1. orthorhombic Sn<sub>2</sub>PbBaO<sub>6</sub> (Amm2, no. 38), -1.6% isotropic strain within the (001) plane: rev-vdW-DF2 E<sub>strain</sub> 7.234 meV per atom, mean in-plane normal stress in the tension-positive convention -4.977 GPa
2. orthorhombic ordered Si<sub>0.5</sub>Ge<sub>0.5</sub> (Ama2, no. 40), ε_[100] = -0.8%, uniaxial: PBEsol E<sub>strain</sub> 0.637 meV per atom, stress along the uniaxial loading direction (positive for tension) -1.163 GPa
3. Zn2SSe (P3m1), +3% biaxial strain in the (0001) plane: LDA E<sub>strain</sub> 16.67 meV per atom, mean in-plane normal stress in the tension-positive convention 4.212 GPa
4. trigonal GaIn<sub>5</sub>Te<sub>2</sub>Se<sub>4</sub> (P3m1, no. 156), +3.6% isotropic strain within the (0001) plane: PBE+D3(BJ) E<sub>strain</sub> 15.38 meV per atom, mean in-plane normal stress in the tension-positive convention 2.157 GPa